Simulation summary

| Crystal | Case | Functional | Remark | ⁶⁷Zn quadrupolar coupling constant C_Q [MHz] | Quadrupolar asymmetry parameter ηQ |
|---|---|---|---|---|---|
| melt-quenched amorphous InGaZnO4 (quench rate 270 K/ps) | Zn atom (bonded to 3 O; to 4 O without the defect; 2.14 Å from the defect) at an O vacancy (charge 0; the missing O was bonded to 1 In and 3 Zn; nearest metals In at 1.4 Å, Zn at 1.7 Å, Zn at 2.1 Å, Zn at 2.4 Å and Ga at 3.7 Å) | DFT-r2SCAN | such values missed their lab check; a learned potential made the glass | 41.0 | 0.25 |